Computed values

Crystal & Symmetry & Functional & Phonon free energy at 50 K [meV atom⁻¹] & Phonon free energy at 100 K [meV atom⁻¹] & Phonon free energy at 200 K [meV atom⁻¹] & Phonon free energy at 298 K [meV atom⁻¹] & Phonon free energy at 600 K [meV atom⁻¹] & Phonon free energy at 1000 K [meV atom⁻¹] \\
\hline
Ag$_2$CdSnSeS$_3$ & Cm & r2SCAN+rVV10 & 27 & 20 & -6 & -43 & -199 & -465 \\
La2Ni2O5 & P42/m & r2SCAN+U & 60 & 59 & 49 & 32 & -58 & -233 \\
Be2GeSiP4 & I-4 & r2SCAN & 67 & 66 & 58 & 44 & -37 & -200 \\
Cr$_2$SiO$_4$ & Fddd & r2SCAN+U & 80 & 79 & 71 & 57 & -19 & -174 \\
MgTi2O2(PO4)2 & P21/c & r2SCAN & 91 & 90 & 84 & 72 & 4 & -138 \\
Ba$_2$GeSb$_4$S$_{10}$ & P4$_2$/mbc & r2SCAN+rVV10 & 32 & 27 & 6 & -26 & -166 & -410 \\
ZnBe$_2$Te$_3$ & Cc & r2SCAN & 41 & 37 & 19 & -9 & -134 & -358 \\
Ba2SrO3 & Immm & r2SCAN & 33 & 29 & 9 & -20 & -154 & -390 \\
KPr(SeO$_4$)$_2$ & P2$_1$/c & r2SCAN & 69 & 66 & 54 & 34 & -62 & -243 \\
Ca$_3$AlN$_3$ & Cmce & r2SCAN & 62 & 61 & 52 & 36 & -52 & -224 \\
Mn3PtS8 & R-3m & r2SCAN+rVV10 & 45 & 43 & 31 & 9 & -97 & -297 \\
MnNb$_2$S$_6$ & C2/m & r2SCAN+rVV10 & 46 & 44 & 32 & 11 & -94 & -292 \\
beta-Li$_5$AlO$_4$ & - & r2SCAN & 82 & 82 & 78 & 68 & 4 & -135 \\
AlB2-type ScB2 & P6/mmm & r2SCAN & 91 & 91 & 87 & 79 & 21 & -107 \\
YAuAl & Pnma & r2SCAN & 28 & 23 & 1 & -32 & -176 & -426 \\
In$_3$GaSb$_4$ & P-43m & r2SCAN+rVV10 & 22 & 15 & -12 & -51 & -213 & -488 \\
Ba$_7$Cl$_2$F$_{12}$ & P-6 & r2SCAN & 31 & 28 & 9 & -21 & -155 & -391 \\
AlN & Fm-3m & r2SCAN & 93 & 93 & 90 & 83 & 29 & -95 \\
AlH3 & Cmcm & r2SCAN & 173 & 172 & 169 & 164 & 125 & 36 \\
Ba2HOBr & P3m1 & r2SCAN+rVV10 & 51 & 46 & 25 & -5 & -134 & -362 \\
orthorhombic Lu$_2$W$_3$O$_{12}$ & - & r2SCAN & 67 & 64 & 49 & 26 & -79 & -273 \\
Hf$_3$Cu$_4$Si$_2$ & P-62m & r2SCAN & 36 & 32 & 16 & -12 & -137 & -362 \\
InVO$_4$-III & - & r2SCAN & 73 & 72 & 63 & 46 & -38 & -205 \\
YTiSbO6 & P-31c & r2SCAN & 70 & 69 & 61 & 46 & -34 & -196 \\
Ti$_4$N$_3$ & Cmmm & r2SCAN & 72 & 72 & 66 & 54 & -19 & -171 \\
LaPtSi$_2$ & Cmcm & r2SCAN & 36 & 32 & 15 & -12 & -138 & -365 \\
LiMnF$_4$ & P2$_1$/c & r2SCAN+U & 56 & 54 & 44 & 26 & -69 & -251 \\
Y$_3$MgAlS$_7$ & P6$_3$ & r2SCAN & 42 & 39 & 25 & 1 & -113 & -322 \\
SrMg$_3$(P$_2$O$_7$)$_2$ & P2$_1$/c & r2SCAN & 94 & 93 & 86 & 74 & 5 & -138 \\
CaAlH$_5$ & P2$_1$/c & r2SCAN & 153 & 152 & 148 & 140 & 93 & -11 \\
MgZn$_4$Te$_5$ & P3m1 & r2SCAN+rVV10 & 24 & 17 & -8 & -45 & -201 & -469 \\
Ag3PtF7 & Cm & r2SCAN & 41 & 36 & 15 & -15 & -148 & -381 \\